rev-vdW-DF2 run on the reaction AlH(CH3)2* + TiI4* → AlH(CH3)2I* + TiI3* on Al-terminated γ-TiAl(110) (remark: this method puts whole depositions too far uphill; an adsorbed state has a lower form, perhaps behind a barrier; an adsorbate has partly split) finished: ΔE_rxn (species adsorbed separately) = -1.43 eV